Calculated properties

Formula  Symmetry  Theory  Remark  Formation energy [eV/atom]
tetragonal ZrTa₂N  P4/nmm  GGA-PBEsol  -  -0.94
cubic Na₇LiTe₄  P4̄3m  DFT-LDA  doubtful: it includes the strain energy of another functional's geometry  -0.92
cubic La₃SnO  Pm3̄m  SCAN  -  -1.73
monoclinic MnFe₂Ni₃  P2/m  PET-OMat-S (machine-learned potential)  -  -0.04
orthorhombic TiAg₄Al  Cmmm  GGA-PBEsol  -  -0.09
trigonal SrYPt₂Ga₂  P3̄m1  AM05  -  -0.92
Sc3InS  Pm-3m  LAK  -  -0.95
cubic Ba₃GaO  Pm3̄m  OFR2  -  -1.23